DFT results

melt-quenched amorphous InGaZnO₄ (quench rate 270 K/ps), O atom (bonded to 1 In, 1 Ga and 1 Zn; to 2 In, 1 Ga and 1 Zn without the defect; 3.98 Å from the defect) at an O vacancy holding one H (charge -1; as H on metal; the missing O was bonded to 2 In and 1 Zn; nearest metals In at 1.9 Å, In at 2.0 Å, In at 2.6 Å, Ga at 3.2 Å and Ga at 3.3 Å) by LAK on r2SCAN geometries (remark: such values missed their lab check; a learned potential made the glass; metals trap two of the electrons, and in HSE06 such forms are almost never as stable as charge +1; includes a lasting rearrangement of the glass) -> ¹⁷O quadrupole coupling C_Q (eQV_zz/h) 2.53 MHz